Computed values

Ag3CdIn4 (I4/mmm) was studied in r2SCAN+rVV10, from the Fermi surface, where its average plasma frequency equals 8.98 eV.
Within r2SCAN, from the Fermi surface, A15 Ti3Sb is found to have an average plasma frequency of 2.90 eV.